- zinc-blende InP, gallium dopant on a phosphorus site, charge -1, spin 1/2, about C1 symmetry, nucleus: P with 4 In at 2.56 to 2.57 Å, 4.24 Å from the atom with the most spin: hybrid DFT (HSE06) (remark: the isotropic part lacks core polarization) isotropic ³¹P hyperfine coupling a 63.1 MHz, axial ³¹P hyperfine coupling b (A∥ = a + 2b) 19.0 MHz
- zinc-blende GaP, hafnium dopant on a gallium site, charge -1, spin 1, about C3v symmetry, nucleus: P with 3 Ga at 2.34 Å and 1 Hf at 2.49 Å, 2.49 Å from the atom with the most spin: hybrid DFT (HSE06) (remark: the isotropic part lacks core polarization) isotropic ³¹P hyperfine coupling a -40.6 MHz, axial ³¹P hyperfine coupling b (A∥ = a + 2b) -0.56 MHz